Simulation summary

At the DFT-HSE06 level, YSc4AlN6 in Pmmm shows a length of lattice vector a of 3.164 angstrom, a unit-cell parameter b of 4.542 angstrom, a cell length c of 9.528 angstrom, a volumetric mass density of 4.605 g/cc and a mean nearest-neighbor separation of 2.205 angstrom.

At the DFT-PBEsol level, Pd3Cu2 in R-3m (at 8 GPa) shows a lowest q = 0 optical phonon frequency ν_opt (minus sign if imaginary) of 65.82 cm⁻¹.

According to DFT-r2SCAN, CdMg₃TeSSe₂ in Amm2, no. 38 has a volume of 28 A^3/atom.

At the DFT (LDA) level, InBiO₂ in P6₃/mmc, no. 194 shows an electronic DOS in a window of about ±0.2 eV centered on the Fermi energy of 0.144 states/eV per atom.